First-principles data

Q: What does LDA give for the (100) CuBiSeO surface (P4/nmm, #129) (slab thickness = 3.9 Å)?
A: The surface energy is 0.6 J/m².

Q: What does PET-OMat-S (machine-learned potential) give for the (001) C11b NbSi$_{2}$ surface (slab thickness = 4.1 Å)?
A: The surface energy is 1.8 J/m².

Q: What does PBEsol give for the (11-20) surface of MgY2C2 (P-6m2) (5.6 Å film)?
A: The surface energy is 1.3 J/m².

Q: What does PET-OMat-S (machine-learned potential) give for the (11$\bar{2}$0) ZnCdS$_{2}$ surface (P3m1, #156) (slab thickness = 5.9 Å)?
A: The surface energy is 0.3 J/m².

Q: What does PBE give for the (11-20) surface of LiPd (P-6m2) (6.9 Å film) (remark: doubtful: it includes the strain energy of another functional's geometry)?
A: The surface energy is 1.1 J/m².

Task: estimate the PET-OMat-S (machine-learned potential) result for the (11-20) surface of HgSiN2 (P3m1) (4.7 Å film) (remark: doubtful: the cells may differ in a second way, such as a distortion that only some of them made, so their differences needn't come from the stated change).
Answer: surface energy 0.0 J/m²

Q: What does PET-OMat-S (machine-learned potential) give for the (010) Ni$_{2}$Pd$_{3}$PtSi$_{3}$ surface (Amm2, #38) (slab thickness = 5.3 Å)?
A: The surface energy is 1.7 J/m².

Q: What does LDA give for the (010) surface of LiMg2Sn (Cm) (8.1 Å film)?
A: The surface energy is 0.6 J/m².

Q: What does PBE give for the (11-20) surface of TiAlO3 (R-3) (9.9 Å film)?
A: The surface energy is 1.3 J/m².

Q: What does PBEsol give for the (11-20) surface of WC-type MoN (P-6m2) (10.0 Å film)?
A: The surface energy is 2.2 J/m².

Q: What does PBE give for the (110) GeCo surface (Pm$\bar{3}$m, #221) (slab thickness = 8.3 Å)?
A: The surface energy is 0.6 J/m².

Task: estimate the PET-MAD-S 1.6 (machine-learned potential) result for the (11$\bar{2}$0) Cd$_{2}$SSe surface (P3m1, #156) (slab thickness = 6.3 Å).
Answer: surface energy 0.4 J/m²

Task: estimate the LDA result for the (0001) A7 Sb surface (slab thickness = 14.7 Å) (remark: doubtful: it includes the strain energy of another functional's geometry).
Answer: surface energy 0.4 J/m²

Q: What does r2SCAN+rVV10 give for the (100) FeB-type TiSi surface (slab thickness = 9.8 Å)?
A: The surface energy is 2.7 J/m².

Q: What does PBE give for the (001) ZrHf$_{2}$C$_{3}$ surface (Immm, #71) (slab thickness = 9.8 Å) (remark: doubtful: it includes the strain energy of another functional's geometry)?
A: The surface energy is 3.7 J/m².

Task: estimate the PBEsol result for the (001) Mo$_{2}$WNb$_{2}$ surface (C2/m, #12) (slab thickness = 8.2 Å).
Answer: surface energy 3.4 J/m²